formula & symmetry & theory & calculated density [g/cm³] & signed distance to the hull of all other phases (positive above) [meV atom⁻¹] & E_coh per atom [eV/atom] & experiment \\
\hline
TiS2 & P-3m1, #164 & r2SCAN meta-GGA & 3.07 & -33 & 5.03 & density 3.27 g/cm³ (C6), cohesive energy 326.2 kcal/mol (CdI2 type) \\